Computed values

| compound | space group | theory | result |
|---|---|---|---|
| Ga2 Hf1 Ta2 | P4/mbm | DFT (r2SCAN) | electrons per atom (filled shells, Hf 5d) 3.0; band centre from the Fermi level (filled shells, Hf 5d) -1.71 eV; electrons per atom (filled shells, Ta 5d) 4.1; band centre from the Fermi level (filled shells, Ta 5d) -1.84 eV; electrons per atom (filled shells, Ga 4s) 1.0; band centre from the Fermi level (filled shells, Ga 4s) -7.22 eV |
| Fr1 I1 O8 P2 | C2/m | r2SCAN shifted to the HSE06 gap + spin-orbit coupling | refractive index at 589 nm (at 32° from a) 1.90; refractive index at 589 nm (along b) 2.00; refractive index at 589 nm (at 25° from c) 2.02 |
| Ir1 Pd5 Ti2 | Pbam | DFT (r2SCAN) | interband ε2 (3 eV) 27; interband ε2 (5 eV) 6.5 |
| B1 Cu1 Ti1 | Cmcm | DFT (r2SCAN) | electrons per atom (filled shells, Ti 3d) 2.9; band centre from the Fermi level (filled shells, Ti 3d) -2.34 eV; electrons per atom (filled shells, Cu 3d) 9.7; band centre from the Fermi level (filled shells, Cu 3d) -3.39 eV; electrons per atom (filled shells, B 2p) 2.7; band centre from the Fermi level (filled shells, B 2p) -4.05 eV |
| C2 N1 Zr3 | I4/mmm | DFT (r2SCAN) | interband ε2 (0.5 eV) 9.4; interband ε2 (0.75 eV) 7.8; interband ε2 (1 eV) 6.4; interband ε2 (1.25 eV) 5.8; interband ε2 (1.5 eV) 5.7; interband ε2 (2 eV) 6.7 |
| Br12 Cd5 Ge1 | C2/m | r2SCAN+rVV10 shifted to the HSE06 gap | onset of direct absorption at 1 per μm 3.64 eV; computed onset above band gap 0.26 eV; onset of direct absorption at 10 per μm 4.30 eV; direct absorption at 589 nm 0.00 per μm; efficiency of an ideal solar cell 0.5 μm thick by direct absorption 0.7 % |
| F1 Na1 Nb6 O15 | Amm2 | r2SCAN shifted to the HSE06 gap | onset of direct absorption at 1 per μm 3.77 eV; computed onset above band gap 0.75 eV; onset of direct absorption at 10 per μm 3.98 eV; direct absorption at 589 nm 0.00 per μm; efficiency of an ideal solar cell 0.5 μm thick by direct absorption 0.3 % |
| YPtAs | P63/mmc | DFT (r2SCAN) | reflectance (450 nm) 39 %; reflectance (550 nm) 43 %; reflectance (633 nm) 44 %; reflectance (650 nm) 44 % |
| BaCu2SnS4 | P3121 | DFT (r2SCAN) | elastic constant (C11) 94.7 GPa; elastic constant (C12) 38.7 GPa; elastic constant (C13) 41.9 GPa; elastic constant (C33) 96.7 GPa; elastic constant (C44) 28.4 GPa; elastic constant (C14) -0.7 GPa |
| C4H20MnN4O18V6 | P-1 | r2SCAN + spin-orbit coupling | magnetic anisotropy constant 0.014 MJ/m³; magnetic anisotropy energy 0.044 meV per magnetic atom; spin magnetisation 0.11 T |
| Fe7 Hf2 | C2/m | DFT (r2SCAN) | sizes of spin moments (with spin-orbit coupling, Hf) 0.46 μB; net spin moment (with spin-orbit coupling) 15.67 μB per formula unit |
| Ca2 Fe1 Mg1 O6 | C2/m | r2SCAN+U | site moments (Fe) 2.52 μB |